DFT results

LaF3 surface with (0001) orientation, top La atom (originally bonded to 9 F) carrying 2 Me2amd (the surface has 2 F fewer; Me2amd = N,N'-dimethylacetamidinate), 1.33 nm² surface cell | r2SCAN+rVV10 (remark: a state may be metastable) | Bader atomic charge of La 2.34 e | Σq_Bader over the ligands -1.34 e | outward displacement Δz of the lanthanum atom 0.17 Å | d_min(La–surface) 2.40 Å | residual coordination number of the La atom to the surface 8